Simulation summary

NbLiTe₃O₁₂ (P2)
functional: DFT (r2SCAN)
mean atomic volume: 12.7 Å³ per atom

GaRhNiLaSb (P4/nmm)
functional: DFT (r2SCAN)
mean atomic volume: 19.3 Å³ per atom

AlMgCa₃ (Cmcm)
functional: DFT (r2SCAN)
mean atomic volume: 30.9 Å³ per atom

GaCuCsF₆ (Imma)
functional: DFT (r2SCAN)
mean atomic volume: 15.1 Å³ per atom